Computed values

With HSE06, we obtain for trigonal SrCaMg₄N₄ (space group P3̄m1, #164) a calculated E_g of 3.08 eV.